DFT results

[HSE] PbHg2MgS4 in I-4: theoretical bandgap = 2.1 eV